Computed values

the reaction MoH2Cp2(g) + 20/3 O3(g) → Mo(s) + 10 CO2(g) + 6 H2(g) was studied in RPBE//rev-vdW-DF2 (remark: this method missed its lab check, putting depositions too far uphill), where its electronic reaction energy equals -50.01 eV, its reaction free energy with each gas at 1 bar (200 °C) equals -55.61 eV, its reaction free energy with each gas at 1 bar (300 °C) equals -56.65 eV and its reaction free energy with each gas at 1 bar (400 °C) equals -57.71 eV.
the reaction RuO4(g) + 1/3 (CH3)3CNH2(g) → Ru(s) + 4/3 CO2(g) + 1/3 NH3(g) + 4/3 H2O(g) was studied in rev-vdW-DF2 (remark: this method missed its lab check, putting depositions too far uphill), where its electronic reaction energy equals -4.63 eV, its reaction free energy with each gas at 1 bar (200 °C) equals -5.80 eV, its reaction free energy with each gas at 1 bar (300 °C) equals -6.05 eV and its reaction free energy with each gas at 1 bar (400 °C) equals -6.29 eV.